DFT results

r²SCAN on r²SCAN+rVV10 geometries predicts that a surface Ru atom (bonded to 9 Ru, and to Si of the adsorbate; level with the adsorbate-free surface's top heavy atom) beside the adsorbed product of the step SiMe3(NMe2) → SiMe3* + NMe2* on bare Ru(0001) (coverage 0.99 per nm²) (remark: the product may have lower forms) has a Bader charge on Ru in the ground state of -0.34 e and a q_Bader(Ru) with the core hole (hole charge included) of -0.62 e.